Simulation summary

Crystal  Space group  Case  Method  Remark  Result
Os2Ge3  P-4c2  -  HSE06 with spin-orbit coupling where it matters, over all directions  -  mean electron mass 1.62 electron masses
Ge1 In1 Se1  R-3m, rhombohedral  -  r²SCAN+rVV10  -  lattice thermal conductivity along a at 300 K by the Boltzmann equation in r2SCAN 16.17 W/(m K); lattice thermal conductivity along b at 300 K by the Boltzmann equation in r2SCAN 16.17 W/(m K); lattice thermal conductivity along c at 300 K by the Boltzmann equation in r2SCAN 1.90 W/(m K); free path beyond which half of the heat is carried at 300 K by the Boltzmann equation in r2SCAN 92.9 nm; mean lattice thermal conductivity with one isotope of each element at 300 K by the Boltzmann equation in r2SCAN 11.93 W/(m K); share of the heat-carrying phonons' scattering that is by four-phonon collisions at 300 K by the Boltzmann equation in r2SCAN 13.4 %
Ga5 Rh1  I4/mcm, tetragonal  -  r²SCAN, with independent particles  -  film's extinction coefficient k at 193 nm 2.45; film's refractive index n at 193 nm 0.96; thickness for an optical density of 3 at 193 nm 46 nm
InAl2As3  Cc  -  r²SCAN+rVV10, quasi-harmonic to first order  -  mean linear thermal expansion from 300 to 1000 K by r2SCAN 5.1 10⁻⁶/K; thermal pressure coefficient at 300 K by r2SCAN 0.95 MPa/K; mean Grüneisen parameter at 300 K by r2SCAN 0.62; mean linear thermal expansion at 300 K by r2SCAN 4.5 10⁻⁶/K; thermal expansion along a at 300 K by r2SCAN 4.7 10⁻⁶/K; thermal expansion along b at 300 K by r2SCAN 4.3 10⁻⁶/K
Cd6 In1 Sr2  P-3m1, trigonal  (11-21) surface plane  r²SCAN  -  surface energy 0.6 J/m²
Ag1 In1 Mg2 Se4  Pmn21, orthorhombic  -  r²SCAN+rVV10  -  bulk modulus 52 GPa
Ba1 O6 Sr1 W1 Zn1  F-43m, cubic  gap: G0W0, wavelength: 193, period: 100, width: 30, height: 150  Meep, on r²SCAN with the gap of G0W0 from r²SCAN  -  wire-grid extinction ratio at 193 nm 39.6 dB; wire-grid transmittance at 193 nm 19 %
Ca1 Gd4 O7  P-1, triclinic  -  r²SCAN  -  bulk modulus 132 GPa
Al1 C1 Mn3  Pm-3m, cubic  -  PBEsol, at 300 K with vibrations  -  volume at 300 K with vibrations by PBEsol 10.73 Å³ per atom
B20 RhSn  -  -  GGA-PBEsol  -  energy of formation -0.5 eV per atom
Cr1 Fe1 O6 Y2  P21/c, monoclinic  -  r²SCAN  -  quadrupole splitting of ⁵⁷Fe 0.22 mm/s
K1 O3 Pd2  R-3m, rhombohedral  -  r²SCAN  -  lattice thermal conductivity in its best direction at 300 K by the Boltzmann equation in r2SCAN 11.20 W/(m K)
wurtzite-stannite CZTS  -  -  HSE  -  theoretical least direct gap 1.22 eV
Mg3ZnSe4  Pmn21  (210) surface  r²SCAN  -  surface energy 0.5 J/m²
Hf3ZrO  P-1  (-111) surface  r²SCAN  -  work function 3.3 eV
Al2 Bi6 Ca5  Pbam, orthorhombic  -  r²SCAN+rVV10  -  spin polarisation of the current, negative for the minority spin 0.00 %; root-mean-square Fermi velocity 4.37 10⁵ m/s; lowest plasma frequency of any direction 0.92 eV; resistivity times mean free path 76.9 10⁻¹⁶ Ω m²; resistivity times mean free path, along the best axis 57.0 10⁻¹⁶ Ω m²; resistivity times mean free path, along the worst axis 216.3 10⁻¹⁶ Ω m²
magnesium orthogermanate  Fd-3m, cubic  -  an optimally tuned hybrid (PBE-based)  -  tuned share of exact exchange at short range 31.7 %; spread of the Wannier function that it's tuned on 0.86 Å²
Rh2ZrSi  Pnma  (111) surface  r²SCAN  -  surface energy 2.1 J/m²
ScCo2B2  I4/mmm  -  r²SCAN, quasi-harmonic to first order  -  mean linear thermal expansion at 300 K by r2SCAN 10.3 10⁻⁶/K; mean linear thermal expansion from 300 to 1000 K by r2SCAN 11.5 10⁻⁶/K; mean Grüneisen parameter at 300 K by r2SCAN 1.64; thermal pressure coefficient at 300 K by r2SCAN 5.27 MPa/K
ordered inverse spinel manganese orthotitanate  -  -  r²SCAN+U  without scattering by spins  lattice thermal conductivity along a at 300 K by the Boltzmann equation in r2SCAN+U 6.95 W/(m K); lattice thermal conductivity along b at 300 K by the Boltzmann equation in r2SCAN+U 6.95 W/(m K); lattice thermal conductivity along c at 300 K by the Boltzmann equation in r2SCAN+U 7.30 W/(m K); lattice thermal conductivity in its best direction at 300 K by the Boltzmann equation in r2SCAN+U 7.30 W/(m K); mean lattice thermal conductivity with one isotope of each element at 300 K by the Boltzmann equation in r2SCAN+U 7.08 W/(m K)
Cu2HgSiS4  Pmn21  -  r²SCAN  -  lattice thermal conductivity in its best direction at 300 K by the Boltzmann equation in r2SCAN 1.72 W/(m K)
Ca1 Ga12 O19  P63mc, hexagonal  -  r²SCAN  -  volume 10 Å³ per atom
CdZn4O5  I-4m2  -  HSE  -  volume 13 Å³ per atom
RbCaIBr2  P4mm  -  r²SCAN+rVV10  -  energy of formation -2.0 eV per atom